{"compound": "adlayer of WCp on W(110)", "system": "1.78 nm² cell", "method": "rev-vdW-DF2", "remark": "not checked against measurements; lies above a mixture of thinner and denser layers in rev-vdW-DF2", "mean formation energy per adsorbate (1.1 per nm², against W(s), CH4(g) and H2(g)) [eV]": 4.46}